DFT results

compound  symmetry  system  method  remark  result
fluorinated monoclinic ZrO2(-111), with 18.0 F per nm²  -  band of the antisymmetric Zr-F stretch of F bonded to three Zr (mixed with the Zr-F stretch of F bonded to two Zr; 3 modes per cell), in-plane cell area of 1.3 nm²  DFT (PBEsol)  not checked against measurements; rough, from few k-points  IR band intensity per simulation cell (sum over both field directions parallel to the surface) 83 km/mol
clean TiN(100) surface  -  MoO2Cl2 adsorbed on a full inhibitor layer of thiophene (bound by thiophene → C4H3S* + ½ H2; 3.9 per nm²), less one molecule per cell,, A = 1.78 nm² per cell  transition-state theory on optB88-vdW//r2SCAN+rVV10  not checked against measurements; its electronic state is in doubt; with estimated vibrations  activation energy for molecular desorption from the Arrhenius equation at 400 °C 3.86 eV; log10 of the rate constant for non-dissociative desorption in s⁻¹ at 250 °C -18.1; log10 of the rate constant for non-dissociative desorption in s⁻¹ at 400 °C -9.8; log10 of the rate constant for non-dissociative desorption in s⁻¹ at 550 °C -4.6
gas-phase negative ion formation via e⁻ + IrFCl3 → IrCl3 + F⁻  -  -  ωB97M-V//ωB97X-D3(BJ)  not checked against measurements  thermochemical onset at 0 K -0.29 eV
pseudomorphic Rh on Cu(110)  -  -  RPBE  the same calculation in r2SCAN+rVV10 missed its lab check on wetting  formation energy per atom of monolayer 1 relative to the unstrained bulk metal (negative = wetting) 0.60 eV; formation energy per atom of monolayer 2 relative to the unstrained bulk metal 0.01 eV; formation energy per atom of monolayer 3 relative to the unstrained bulk metal 0.17 eV; surface energy change Δγ at 1 ML, with the film metal referenced to its bulk 1.01 J/m²; cohesive energy per atom of the first monolayer on the substrate, including film–substrate bonding, vs. free atoms (positive = bound) 4.39 eV; energy per atom to bury the first monolayer beneath the top substrate layer -0.39 eV
bare NiAl(110)  -  surface Al atom (bonded to 6 Ni and 3 Al, and to O of the adsorbate; level with the adsorbate-free surface's top heavy atom; one of 2 alike) beside reacted acetic acid (split into C2H3O (on Al and Ni) and OH (on Al and Ni)), coverage 1.08 per nm²  r2SCAN+rVV10  other products may be lower  minimum bond distance r_min(Al–Ni) 2.43 Å; longest Al-Ni bond distance 2.63 Å; d_min(Al–Al) 2.83 Å; d_max(Al–Al) 2.99 Å; d(Al–O_ads) 1.80 Å
SnS-type monolayer of GeSe in its polar form  -  doped by two symmetric gates, carriers at 300 K, atoms held fixed  r2SCAN+rVV10  not checked against measurements; rough if the carriers fill a light pocket  Fermi level relative to the valence band maximum at a hole density of 10×10¹³ cm⁻² -252 meV; Fermi level relative to the valence band maximum at a hole density of 3×10¹³ cm⁻² -100 meV; Fermi level relative to the valence band maximum at a hole density of 1×10¹³ cm⁻² -25 meV; E_F − E_C at n = 1×10¹³ cm⁻² 20 meV; E_F − E_C at n = 3×10¹³ cm⁻² 46 meV
clean RuAl(110) surface  -  surface Ru atom (bonded to 6 Al and 4 Ru, and to Br of the adsorbate; 0.1 Å above the adsorbate-free surface's top heavy atom; one of 2 alike) beside reacted HBr (split into Br (on Al and Ru) and H (on Ru)), θ = 1.00 nm⁻²  r2SCAN ΔSCF on r2SCAN+rVV10 geometries  its lab check passed, but had no case like this; its calibration, in a metal, may not carry over; other products may be lower  Ru 3d5/2 core-electron binding energy (CEBE) from E_F on a scale anchored to one measured line 278.69 eV
diamond-cubic Ge  Fd-3m  substitutional selenium impurity, total magnetization (μB): 0 for q = +2, 1 for q = +1  HSE06 hybrid DFT  such values missed their lab check  reorganization energy in charge state +2, from the optimized geometry of charge state +1 0.02 eV; Huang–Rhys factor for lattice relaxation after the charge-state change +1 → +2, evaluated in charge state +2 1.2; effective phonon energy at charge +2, +2/+1 configuration coordinate 20 meV; reorganization energy in charge state +1, from the optimized geometry of charge state +2 0.02 eV; Huang–Rhys factor for lattice relaxation after the charge-state change +2 → +1, evaluated in charge state +1 1.2; effective phonon energy at charge +1, +2/+1 configuration coordinate 20 meV